Calculated properties

crystal  space group  system  functional  remark  result
MgV2O4  I41/amd  Ru substituting for V, 1 in 8  DFT-PBEsol  -  density of states N(E) averaged over approximately EF ± 0.4 eV 0.611 states/eV per atom; spin polarization near the Fermi level 4.14 %; net spin magnetisation per cell 1.345 μ_B; max. atomic spin moment ms 1.484 μ_B
zirconium monoarsenide (ZrAs)  Fm-3m  -  r²SCAN+D3(BJ)-ATM  -  density of states N(E) averaged over approximately EF ± 0.4 eV 0.505 states/eV per atom
ordered HfTaS0.5Se3.5  P3m1  -  MS0  -  density of states N(E) averaged over approximately EF ± 0.4 eV 0.342 states/eV per atom
Pd5InGe  P4/mmm  Cu_Pd (12-fold site), substituted fraction x = 1/20  DFT-HSE06  -  density of states N(E) averaged over approximately EF ± 0.4 eV 0.201 states/eV per atom
YRh2GaSi  P4/nmm  Zr_Y, substituted fraction x = 1/8  rev-vdW-DF2  -  density of states N(E) averaged over approximately EF ± 0.4 eV 0.498 states/eV per atom
MnFe5PdNi3  P4mm  Mo substituting for Fe (site 2 of 5), 10% Mo  DFT-r2SCAN  -  density of states N(E) averaged over approximately EF ± 0.4 eV 0.701 states/eV per atom; spin polarization near the Fermi level -31.33 %; net spin magnetisation per cell 36.32 μ_B; max. atomic spin moment ms 3.540 μ_B
Y6Zn5Al  Cmmm  -  DFT-HSE06  -  density of states N(E) averaged over approximately EF ± 0.4 eV 0.615 states/eV per atom
TaCu2  P6/mmm  Nb substituting for Ta, 1 in 12  SG4  -  density of states N(E) averaged over approximately EF ± 0.4 eV 0.334 states/eV per atom
Pt7Cu  Fm-3m  Ni substituting for Cu, 1 in 4  DFT-r2SCAN  -  density of states N(E) averaged over approximately EF ± 0.4 eV 1.161 states/eV per atom; spin polarization near the Fermi level -10.56 %; max. atomic spin moment ms 1.192 μ_B
Rh5CuAl4  P4/mmm  neutral Cu-on-Rh antisite (next to 4 Al and 4 Cu), 40-atom cell  DFT-PBEsol  -  density of states N(E) averaged over approximately EF ± 0.4 eV 0.304 states/eV per atom
YFe2CoC  P4/mmm  -  DFT-r2SCAN  doubtful  density of states N(E) averaged over approximately EF ± 0.4 eV 0.657 states/eV per atom; spin polarization near the Fermi level -28.03 %; max. atomic spin moment ms 2.104 μ_B
MgMnSn4  Fmmm  -  DFT-HSE06  -  density of states N(E) averaged over approximately EF ± 0.4 eV 0.381 states/eV per atom; max. atomic spin moment ms 3.813 μ_B
MoNbAs3  C2/m  Ge_As (next to 3 Mo and 1 Nb), substituted fraction x = 1/18  BEEF-vdW  -  density of states N(E) averaged over approximately EF ± 0.4 eV 0.504 states/eV per atom
ZrPtNi4  F-43m  -  DFT-HSE06  -  density of states N(E) averaged over approximately EF ± 0.4 eV 0.552 states/eV per atom; arithmetic mean of the Voigt and Reuss shear moduli 97.26 GPa; Young's modulus (Voigt–Reuss–Hill average) 253.6 GPa; elastic stiffness constant C11 341.1 GPa; elastic stiffness constant C12 153.0 GPa; elastic stiffness constant C44 99.46 GPa
Pt2AgGa  P4/mmm  neutral Ag_Ga, supercell of 32 atoms  DFT-HSE06  -  density of states N(E) averaged over approximately EF ± 0.4 eV 0.208 states/eV per atom
In3Ga3P2Sb4  Cm  Pb_In (site 1 of 3), substituted fraction x = 1/9  r²SCAN+SOC  -  density of states N(E) averaged over approximately EF ± 0.4 eV 0.134 states/eV per atom
HfV2P  Cmcm  neutral v_P, supercell of 24 atoms  DFT-HSE06  -  density of states N(E) averaged over approximately EF ± 0.4 eV 0.428 states/eV per atom
lanthanum orthoferrite (LaFeO3)  Imma  neutral V_Fe, supercell of 40 atoms  DFT-r2SCAN  -  density of states N(E) averaged over approximately EF ± 0.4 eV 0.211 states/eV per atom; spin polarization near the Fermi level -1.16 %; net spin magnetisation per cell 31.5 μ_B; max. atomic spin moment ms 3.891 μ_B
γ′-Ni3Al  Pm-3m  Ge substituting for Al, 11.1% Ge  DFT-r2SCAN  -  density of states N(E) averaged over approximately EF ± 0.4 eV 0.620 states/eV per atom; spin polarization near the Fermi level -48.88 %; net spin magnetisation per cell 7.552 μ_B; max. atomic spin moment ms 0.324 μ_B
In7As5Sb2  Immm  neutral V_Sb, supercell of 28 atoms  r²SCAN+SOC  -  density of states N(E) averaged over approximately EF ± 0.4 eV 0.385 states/eV per atom
Mg3Y4Ir  P4/mmm  Lu substituting for Y (14-fold site), 1 in 16  MS-B86bl  -  density of states N(E) averaged over approximately EF ± 0.4 eV 0.782 states/eV per atom
Y5Ge6  Cmmm  Ga_Ge (9-fold site), doped with 8.33% gallium  r²SCAN+D3(BJ)-ATM  doubtful: the cells may differ in a second way, such as a distortion that only some of them made, so their differences needn't come from the stated change  density of states N(E) averaged over approximately EF ± 0.4 eV 0.401 states/eV per atom
WMo2Al  Fm-3m  Hg_Al, doped with 25% mercury  DFT-r2SCAN  -  density of states N(E) averaged over approximately EF ± 0.4 eV 0.741 states/eV per atom
TaCuAl6  P4/mmm  neutral Al_Ta, supercell of 32 atoms  r²SCAN+SOC  -  density of states N(E) averaged over approximately EF ± 0.4 eV 0.431 states/eV per atom